Calculated properties

LAK on r²SCAN geometries predicts that heavily doped GaAs (F-43m) with 1.56% substitution of As by Bi ([Bi] = 3.4×10²⁰ cm⁻³) (periodic array of neutral dopants, at the undoped r2SCAN lattice, no spin-orbit coupling) (remark: not checked against measurements) has a host-core-aligned shift of the valence band maximum (VBM) with doping of 0.059 eV, an unfolded weight at the valence band edge E_v of 93 %, a percentage contribution of bismuth to the valence band maximum (VBM) of 5.4 %, a ΔE_C on doping (host-core aligned) of 0.005 eV, a Bloch spectral weight of the CB edge of 98 % and a Bi contribution to the conduction band minimum of 0.4 %.
r²SCAN predicts that Bi-doped Ge (Fd-3m, 3.12 at.% substitutional Bi, 1.4×10²¹ cm⁻³) (periodic array of neutral dopants, at the undoped r2SCAN lattice, no spin-orbit coupling, conduction band edge taken at L) (remark: not checked against measurements) has a host-core-aligned shift of the valence band maximum (VBM) with doping of -0.065 eV, an unfolded weight at the valence band edge E_v of 98 %, a percentage contribution of bismuth to the valence band maximum (VBM) of 4.5 %, a ΔE_C on doping (host-core aligned) of -0.121 eV, a Bloch spectral weight of the CB edge of 96 % and a Bi contribution to the conduction band minimum of 3.6 %.
LAK on r²SCAN geometries gives Sb-substituted ZnO (P63mc, Zn-site dopant fraction 2.78%, dopant concentration 1.2×10²¹ cm⁻³) (periodic array of neutral dopants, at the undoped r2SCAN lattice, site symmetry 3m, no spin-orbit coupling) (remark: not checked against measurements; another form is close in energy, and other methods may prefer it) a host-core-aligned shift of the valence band maximum (VBM) with doping of 0.045 eV, an unfolded weight at the valence band edge E_v of 80 %, a percentage contribution of antimony to the valence band maximum (VBM) of 0.0 %, a ΔE_C on doping (host-core aligned) of 0.435 eV, a Bloch spectral weight of the CB edge of 68 % and a Sb contribution to the conduction band minimum of 11 %.
LAK on r²SCAN+rVV10 geometries gives the 2H polytype of MoS2 (P63/mmc) with vanadium replacing 12.5% of the molybdenum (2.3×10²¹ dopant atoms per cm³) (bulk layered crystal, periodic array of neutral dopants, at the undoped r2SCAN+rVV10 lattice, no spin-orbit coupling) (remark: not checked against measurements) a host-core-aligned shift of the valence band maximum (VBM) with doping of 0.267 eV, an unfolded weight at the valence band edge E_v of 91 %, a percentage contribution of vanadium to the valence band maximum (VBM) of 22 %, a ΔE_C on doping (host-core aligned) of 0.110 eV, a Bloch spectral weight of the CB edge of 96 % and a V contribution to the conduction band minimum of 4.6 %.
r²SCAN predicts that Si (Fd-3m) with Ge on 1.85% of the Si sites (9.2×10²⁰ cm⁻³) (periodic array of neutral dopants, at the undoped r2SCAN lattice, no spin-orbit coupling) (remark: not checked against measurements) has a host-core-aligned shift of the valence band maximum (VBM) with doping of 0.012 eV, an unfolded weight at the valence band edge E_v of 100 %, a percentage contribution of germanium to the valence band maximum (VBM) of 3.2 %, a ΔE_C on doping (host-core aligned) of 0.005 eV, a Bloch spectral weight of the CB edge of 100 % and a Ge contribution to the conduction band minimum of 2.0 %.
LAK on r²SCAN geometries gives heavily Te-doped Si3Ge (P-4m2) with 2.08% substitution on the Si sublattice (7.5×10²⁰ cm⁻³) (ordered alloy, periodic array of neutral dopants, site beside 2 Si and 2 Ge, at the undoped r2SCAN lattice, site symmetry mm2, no spin-orbit coupling) (remark: not checked against measurements; another form is close in energy, and other methods may prefer it) a host-core-aligned shift of the valence band maximum (VBM) with doping of -0.086 eV, an unfolded weight at the valence band edge E_v of 98 %, a percentage contribution of tellurium to the valence band maximum (VBM) of 2.6 %, a ΔE_C on doping (host-core aligned) of -0.102 eV, a Bloch spectral weight of the CB edge of 97 % and a Te contribution to the conduction band minimum of 5.2 %.
TASK on r²SCAN geometries predicts that C-substituted InAs (F-43m, In-site dopant fraction 6.25%, dopant concentration 1.1×10²¹ cm⁻³) (periodic array of neutral dopants, at the undoped r2SCAN+rVV10 lattice, no spin-orbit coupling) (remark: not checked against measurements; its carriers are neither clearly free nor bound) has a host-core-aligned shift of the valence band maximum (VBM) with doping of -0.050 eV, an unfolded weight at the valence band edge E_v of 89 % and a percentage contribution of carbon to the valence band maximum (VBM) of 0.8 %.
LAK on r²SCAN+rVV10 geometries predicts that the 2H polytype of WS2 (P63/mmc) with niobium replacing 12.5% of the tungsten (2.3×10²¹ dopant atoms per cm³) (bulk layered crystal, periodic array of neutral dopants, at the undoped r2SCAN+rVV10 lattice, no spin-orbit coupling) (remark: not checked against measurements) has a host-core-aligned shift of the valence band maximum (VBM) with doping of 0.236 eV, an unfolded weight at the valence band edge E_v of 94 %, a percentage contribution of niobium to the valence band maximum (VBM) of 12 %, a ΔE_C on doping (host-core aligned) of 0.104 eV, a Bloch spectral weight of the CB edge of 93 % and a Nb contribution to the conduction band minimum of 2.5 %.
TASK on r²SCAN geometries gives heavily doped InAs (F-43m) with 3.12% substitution of In by Si ([Si] = 5.6×10²⁰ cm⁻³) (periodic array of neutral dopants, at the undoped r2SCAN+rVV10 lattice, no spin-orbit coupling) (remark: not checked against measurements) a host-core-aligned shift of the valence band maximum (VBM) with doping of -0.059 eV, an unfolded weight at the valence band edge E_v of 97 %, a percentage contribution of silicon to the valence band maximum (VBM) of 0.3 %, a ΔE_C on doping (host-core aligned) of -0.137 eV, a Bloch spectral weight of the CB edge of 95 % and a Si contribution to the conduction band minimum of 2.6 %.
r²SCAN gives R3m InGaZnO4 with Ge substituted for 6.25% of the In atoms (7.7×10²⁰ cm⁻³) (crystal with Ga and Zn in separate layers, periodic array of neutral dopants, at the undoped r2SCAN lattice, no spin-orbit coupling) (remark: not checked against measurements) a host-core-aligned shift of the valence band maximum (VBM) with doping of 0.005 eV, an unfolded weight at the valence band edge E_v of 99 %, a percentage contribution of germanium to the valence band maximum (VBM) of 0.0 %, a ΔE_C on doping (host-core aligned) of -0.100 eV, a Bloch spectral weight of the CB edge of 98 % and a Ge contribution to the conduction band minimum of 2.3 %.
r²SCAN gives heavily doped InP (F-43m) with 3.7% substitution of P by Ge ([Ge] = 7.3×10²⁰ cm⁻³) (periodic array of neutral dopants, at the undoped r2SCAN+rVV10 lattice, no spin-orbit coupling) (remark: not checked against measurements) a host-core-aligned shift of the valence band maximum (VBM) with doping of 0.237 eV, an unfolded weight at the valence band edge E_v of 74 %, a percentage contribution of germanium to the valence band maximum (VBM) of 14 %, a ΔE_C on doping (host-core aligned) of 0.068 eV, a Bloch spectral weight of the CB edge of 97 % and a Ge contribution to the conduction band minimum of 0.9 %.
TASK on r²SCAN geometries predicts that InGaZnO4 (space group R3m) doped with 1.4×10²¹ cm⁻³ Hf on 11.1% of the In sites (crystal with Ga and Zn in separate layers, periodic array of neutral dopants, at the undoped r2SCAN lattice, site symmetry m, no spin-orbit coupling) (remark: not checked against measurements; another form is close in energy, and other methods may prefer it) has a host-core-aligned shift of the valence band maximum (VBM) with doping of 0.011 eV, an unfolded weight at the valence band edge E_v of 99 %, a percentage contribution of hafnium to the valence band maximum (VBM) of 0.0 %, a ΔE_C on doping (host-core aligned) of 0.009 eV, a Bloch spectral weight of the CB edge of 99 % and a Hf contribution to the conduction band minimum of 1.1 %.
r²SCAN gives cubic In2O3 (space group Ia-3) in which H replaces 2.08% of the O atoms (9.5×10²⁰ cm⁻³) (periodic array of neutral dopants, at the undoped r2SCAN lattice, no spin-orbit coupling) (remark: not checked against measurements) a host-core-aligned shift of the valence band maximum (VBM) with doping of -0.025 eV, an unfolded weight at the valence band edge E_v of 96 %, a percentage contribution of hydrogen to the valence band maximum (VBM) of 0.0 %, a ΔE_C on doping (host-core aligned) of 0.212 eV, a Bloch spectral weight of the CB edge of 91 % and a H contribution to the conduction band minimum of 2.7 %.
TASK on r²SCAN geometries predicts that Zn-substituted GaAs (F-43m, Ga-site dopant fraction 6.25%, dopant concentration 1.4×10²¹ cm⁻³) (periodic array of neutral dopants, at the undoped r2SCAN lattice, no spin-orbit coupling) (remark: not checked against measurements) has a host-core-aligned shift of the valence band maximum (VBM) with doping of 0.149 eV, an unfolded weight at the valence band edge E_v of 97 %, a percentage contribution of zinc to the valence band maximum (VBM) of 3.2 %, a ΔE_C on doping (host-core aligned) of 0.151 eV, a Bloch spectral weight of the CB edge of 97 % and a Zn contribution to the conduction band minimum of 1.3 %.
TASK on r²SCAN geometries gives Sb-substituted ZnO (P63mc, Zn-site dopant fraction 6.25%, dopant concentration 2.6×10²¹ cm⁻³) (periodic array of neutral dopants, at the undoped r2SCAN lattice, site symmetry 1, no spin-orbit coupling) (remark: not checked against measurements; another form is close in energy, and other methods may prefer it; its carriers are neither clearly free nor bound) a host-core-aligned shift of the valence band maximum (VBM) with doping of -0.011 eV, an unfolded weight at the valence band edge E_v of 72 % and a percentage contribution of antimony to the valence band maximum (VBM) of 1.3 %.
r²SCAN predicts that heavily doped InAs (F-43m) with 3.7% substitution of As by Te ([Te] = 6.6×10²⁰ cm⁻³) (periodic array of neutral dopants, at the undoped r2SCAN+rVV10 lattice, no spin-orbit coupling) (remark: not checked against measurements) has a host-core-aligned shift of the valence band maximum (VBM) with doping of -0.060 eV, an unfolded weight at the valence band edge E_v of 99 %, a percentage contribution of tellurium to the valence band maximum (VBM) of 2.7 %, a ΔE_C on doping (host-core aligned) of -0.022 eV, a Bloch spectral weight of the CB edge of 99 % and a Te contribution to the conduction band minimum of 1.0 %.